formula  space group  case  method  calculated lowest direct bandgap [eV]
monoclinic ordered Mg0.25Cd0.75S(010)  P21/m  3.8 Å film  PBEsol+D3  1.363